DFT results

Formula & Space group & Case & Method & Energy of formation [eV per atom] \\
\hline
CuZn$_3$O$_3$ & Cmc2$_1$ & - & r²SCAN & -1.35 \\
YNiO(PO4) & P-1 & - & r2SCAN+U+rVV10 & -2.68 \\
Ga$_2$HfTe$_5$ & Cmcm & no spin & r2SCAN+rVV10 & -0.55 \\
PtI$_2$Br$_2$ & Cmmm & - & r2SCAN+rVV10 & -0.26 \\
BaZr4Si2 & P-1 & - & r²SCAN & -0.65 \\
PdCu2Sb2 & Pmn21 & - & r2SCAN+rVV10 & -0.18 \\
LiMn2Pd3 & P4/nmm & - & r²SCAN & -0.50 \\
NbCrPt5 & P4/nmm & - & r²SCAN & -0.58 \\
TaFe2As3 & Pmn21 & - & r2SCAN+rVV10 & -0.29 \\
AgRhTe$_2$ & R3m & - & r²SCAN & -0.26 \\
MgCr(CO$_3$)$_2$ & P2/c & - & r2SCAN+U+rVV10 & -1.98 \\
ZrMoMn & Imma & no spin & r²SCAN & 0.04 \\